Within ωB97M-V//ωB97X-D3(BJ), gaseous CoHCl (name: chlorohydridocobalt) is found to have a change in the cation's energy on relaxing from the neutral's geometry (the cation is rearranged) of -2.43 eV and a change in the anion's energy on relaxing from the neutral's geometry of -0.01 eV. SiBr3I(ads) → SiBr2I(ads) + Br(ads) on Si-terminated Mo3Si(110) was studied in RPBE//rev-vdW-DF2 (remark: not checked against measurements), where its reaction energy (each species adsorbed separately) equals -1.39 eV. Within ωB97M-V/SMD//B3LYP-D4, the third transition state in the aqueous cleavage of the Si-O bond of Si(OSiH3)(OH)2-OSiH3 (a cluster model of SiO2) by water (helped by H2PO4⁻) (3 further explicit waters, etchant at 1 mol/L, associative path; at this point: Si-O breaks and H transfer) is found to have a Si-O Wiberg bond order (bond to the leaving group) of 0.43, an intrinsic atomic orbital charge on the central Si of 1.86 e and an intrinsic atomic orbital charge on the leaving O of -0.92 e. Within HSE06-D3(BJ)//r2SCAN+rVV10, the etch step *Ti + *OH + HBr(g) → *Ti-Br + H2O(g) (HBr turning OH into H2O) on hydroxylated anatase TiO2(001) bearing 4.7 terminal OH groups per nm² (1.28 nm² slab cell) (remark: not checked against measurements; other bonds change too) is found to have a reaction energy (from the separated reactants to the separated products, at the best site found) of -0.18 eV. Within transition-state theory with Eckart tunneling on PBE0-D3(BJ)//ωB97X-D3(BJ), the gas-phase ligand-exchange reaction Zn(C2H5)2 + Si2H6 → ZnH(C2H5) + CH3CH2SiH2SiH3 (remark: not checked against measurements) is found to have a log10 of the rate constant in cm³ molecule⁻¹ s⁻¹ (100 °C, high-pressure limit) of -31.1, a log10 of the rate constant in cm³ molecule⁻¹ s⁻¹ (200 °C, high-pressure limit) of -27.7, a log10 of the rate constant in cm³ molecule⁻¹ s⁻¹ (300 °C, high-pressure limit) of -25.5 and a log10 of the rate constant in cm³ molecule⁻¹ s⁻¹ (400 °C, high-pressure limit) of -23.9. Within transition-state theory on HSE06-D3(BJ)//r2SCAN+rVV10, the reaction RuO4 → RuO4* (with its Ru=O added across a bond of the surface's Si, which opens) on amorphous SiO2 slab bearing 4.1 surface Si-CH3 groups per nm² (in-plane cell area 1.45 nm², pressure of the gas 10 Pa) (remark: r2SCAN+rVV10 missed its lab check on sticking probabilities; a lower, reacted state exists; its electronic state is in doubt; may include the release of crowding strain; one patch of a glass that a learned potential made; the product can fall back, so it assumes a further step that takes 1 s; the slab may have a lower form; with estimated vibrations) is found to have a log10 of the net rate per site in s⁻¹, ignoring competing reactions (150 °C) of -20.2, a log10 of the net rate per site in s⁻¹, ignoring competing reactions (250 °C) of -18.8, a log10 of the net rate per site in s⁻¹, ignoring competing reactions (350 °C) of -17.7 and a log10 of the net rate per site in s⁻¹, ignoring competing reactions (450 °C) of -17.0. Within PBE0-D3(BJ)//ωB97X-D3(BJ), the gas-phase dissociative electron attachment e⁻ + Ta(SiMe3)F4 → TaF4 + SiMe3⁻ (remark: not checked against measurements) is found to have a thermochemical threshold energy at 0 K of 1.75 eV. Within scalar-relativistic ωB97M-V, a single gas-phase pair of neutral Y and Re atoms (most stable electronic state found, E = 0 for the dissociated atoms) (remark: not checked against measurements) is found to have an interaction energy (0.8 Å apart) of 605.8 eV, an interaction energy (0.9 Å apart) of 366.2 eV and an interaction energy (1 Å apart) of 222.9 eV. the first intermediate in the aqueous cleavage of the Si-N bond of Si(OH)2-NH in the ring Si(OH)2NH(SiH2NH)3 (a cluster model of silicon nitride) by F⁻ (3 further explicit waters, etchant at 1 mol/L, associative path; at this point: adduct) was studied in B3LYP-D4/C-PCM, where its Si-N distance (bond to the leaving group) equals 1.740 Å, its Si-F distance (new bond) equals 1.834 Å and its angle between the new bond and the bond to the leaving group equals 86 degrees. The reaction Ga (second layer) + Ge (top layer) → Ga (top layer) + Ge (second layer) (direct exchange between the top two layers; the two bonded atoms swap places directly, with no adatom or vacancy to help) on clean Si(001)-2x1, Ge top layer (in-plane supercell area 2.36 nm²) was studied in RPBE//r2SCAN+rVV10 (remark: not checked against measurements), where its activation barrier (from an intermediate) equals 0.67 eV and its reverse barrier equals 1.35 eV. Within PBE0-D3(BJ)//ωB97X-D3(BJ), the gas-phase ion-pair formation e⁻ + TaCl2(NMe2) → TaCl(NMe2)⁺ + Cl⁻ + e⁻ (remark: not checked against measurements; a ground state's spin is unsure) is found to have a thermochemical threshold energy at 0 K of 7.83 eV. Within HSE06 (partly with r2SCAN force constants) + T-matrix and Boltzmann transport, S substituting for O (SO) in wurtzite ZnO (space group P6_3mc) (neutral defects, 1 × 10²⁰ cm⁻³, directionally averaged) (remark: the same calculation in r2SCAN missed its lab check) is found to have a lattice thermal conductivity at 300 K (with only the defect's mass change) of 53.6 W/(m K) and a lattice thermal conductivity at 300 K (with only the defect's force-constant change) of 46.2 W/(m K). Within PBEsol, interstitial Li in diamond-cubic Ge (space group Fd-3m) (in the lowest form on its migration path) (remark: the same calculation in r2SCAN missed its lab check) is found to have an isotropic principal value of the elastic dipole (positive if it expands the crystal) (charge +1, Fermi level at the valence band top) of 3.8 eV. Within ωB97X-D3(BJ), the transition state for the gas-phase ligand-exchange reaction NbBr5 + Si2H6 → NbHBr4 + SiH3SiH2Br (on the singlet potential energy surface) is found to have a Si-Br distance (forming bond) of 2.46 Å and a Si-Br Mayer bond order (forming bond) of 0.65. An ordered monolayer of the sulfonic acid C18H38O3S (R-SO3H → RSO3* + ½ H2, R = octadecyl) on bare Mo(110) substrate (3.58 × 10¹⁴ molecules/cm², 1 per cell) was studied in rev-vdW-DF2 (remark: this kind of calculation missed its lab check; such changes were mostly too negative), where its change in work function on coating equals -2.71 eV. Within PBEsol ΔSCF on HSE06+D3(BJ) geometries, a Si atom (bonded to 4 O at 1.60 to 1.64 Å; 7.6 Å into the amorphous SiO2 from the interface) in a stack of amorphous SiO2 on monolayer MoS2 (remark: atoms' shifts narrowly missed their lab check; one small model of the interface; the frozen core made Si's shifts 12% too large in test molecules) is found to have a core-level Si 2p binding-energy shift (relative to the mean line inside the amorphous SiO2) of 0.03 eV, an initial-state part of the Si 2p shift (relative to the mean line inside the amorphous SiO2) of 0.03 eV and a final-state (screening) part of the Si 2p shift (relative to the mean line inside the amorphous SiO2) of 0.00 eV.